Simulation summary

Crystal & Space group & Case & Method & Result \\
\hline
cubic SrBaZr$_2$O$_6$ & Fm-3m & - & rigid-ion Morse (force field) & lowest zone-center optical phonon frequency (negative if imaginary) -67.96 cm^-1 \\
Fe2P-type barium dichloride & - & uniaxial strain ε = -3% along [0001] & PBE & elastic strain energy 3.462 meV per atom; uniaxial tensile stress (negative in compression) -1.111 GPa \\